First-principles data

crystal & case & method & work function [eV] \\
\hline
Hf2CoNi6 & (001) film, about 12 Å thick (on the ordered crystal's own axes), with Ru for the outermost Ni & HSE06 & 5.1 \\